Simulation summary

tetragonal GaVTi₂C in No. 123 was studied in DFT-r2SCAN, where its N(EF) equals 0.26 per eV per atom.